First-principles data

Formula, Space group, experimental value, Method, Result
ReF6, R-3, "ReF6 (cubic, Im-3m): density 4.06 g/cm³", r2SCAN+D3(BJ), density 5.143 g/cm³; mean distance to the nearest neighbour 1.837 Å; lattice constant a 4.938 Å; lattice constant c 13.77 Å; mean distance from the Re site to its 6 nearest neighbours 1.837 Å
Ca8Bi3PO2, Amm2, -, DFT-HSE06, density 4.686 g/cm³; mean distance to the nearest neighbour 2.654 Å; lattice constant a 6.604 Å; lattice constant b 6.603 Å; lattice constant c 16.43 Å; mean distance from the P site to its 9 nearest neighbours 3.173 Å
InGa3AsSb3, Pmm2, -, DFT-r2SCAN, density 5.509 g/cm³; mean distance to the nearest neighbour 2.626 Å; lattice constant a 4.330 Å; lattice constant b 4.331 Å; lattice constant c 12.28 Å; mean distance from the Ga site to its 4 nearest neighbours 2.614 Å
Mg2CuAu3Zn10, Cm, -, DFT-r2SCAN, density 9.061 g/cm³; mean distance to the nearest neighbour 2.608 Å; lattice constant a 10.30 Å; lattice constant b 8.515 Å; lattice constant c 5.905 Å; β of the conventional cell 106.2 °